First-principles data

[PET-OMat-S (machine-learned potential)] Cs2Ge2Cl3Br3 (P-4m2): volume per atom = 33.1 Å^3/atom
[DFT-PBEsol] CoGe (R-3m), +1% biaxial strain in the (11-20) plane: net spin moment = 0.14 μB/atom